Computed values

| Crystal | Symmetry | Functional | Remark | Energy gain of the FM state over the most stable alternative spin configuration [meV per magnetic atom] |
|---|---|---|---|---|
| ScIn | P4/mmm | DFT-r2SCAN | - | -50 |
| CaTb₃Mn₄O₁₂ | Pm | DFT-r2SCAN | 4f moments left out | 48 |